Calculated properties

An O atom (bonded to 1 In, 1 Ga and 1 Zn; 3.31 Å from the defect) at an O vacancy holding one H (charge -1; as H on metal; the missing O was bonded to 2 In, 1 Ga and 1 Zn; nearest metals Zn at 1.8 Å, In at 1.8 Å, Ga at 1.9 Å, In at 2.7 Å and Ga at 3.3 Å) in InGaZnO4 (amorphous, quench rate = 270 K/ps) was studied in HSE06 on r²SCAN geometries (remark: such values missed their lab check; a learned potential made the glass; it may ionize in a larger cell; metals trap two of the electrons, and in HSE06 such forms are almost never as stable as charge +1; includes a lasting rearrangement of the glass), where its NQCC C_Q for ¹⁷O equals 4.86 MHz.